{"compound": "a-SiO2 with a surface OH coverage of 4.1 per nm²", "system": "reaction O-H* + Hf(NMe2)4 → O-Hf(NMe2)3* + HNMe2 (Hf(NMe2)4 = tetrakis(dimethylamido)hafnium) at a full inhibitor layer of dichlorodimethylsilane (bound by SiMe2Cl2 + H* → SiC2H6Cl* + HCl; 2.8 per nm²), less one molecule per cell,, cell footprint 1.45 nm², gas pressure set to 10 Pa", "method": "transition-state theory on r²SCAN+rVV10", "remark": "not checked against measurements; from a constrained structure, not a true saddle; one patch of a glass that a learned potential made; the slab has a lower form; with estimated vibrations", "log10 of the net rate per site in s⁻¹, ignoring competing reactions (150 °C)": 2.7, "log10 of the net rate per site in s⁻¹, ignoring competing reactions (250 °C)": 1.1, "log10 of the net rate per site in s⁻¹, ignoring competing reactions (350 °C)": 0.1}